Computed values

Calculations on BiSbSeBr (space group #166) with r²SCAN yield a formation energy per atom of -0.5 eV per atom.